Computed values

crystal & case & theory & remark & C 1s core-electron binding energy (CEBE) from the adsorbate-free substrate's vacuum level on a scale anchored to one measured line [eV] \\
\hline
amorphous SiO2 with 4.1 Si-CH3 per nm² & surface C atom (bonded to 3 H, and to C of the adsorbate; 0.1 Å above the adsorbate-free surface's top heavy atom) beside reacted hexafluoroacetylacetone (enol) (turned into C6H5F6O2 (with CH3 from the slab, on Si)), coverage 0.69 per nm² & HSE06 ΔSCF on r2SCAN+rVV10 geometries & its lab check passed, but had no case like this; one small patch, and a learned potential made the glass; other products may be lower & 290.14 \\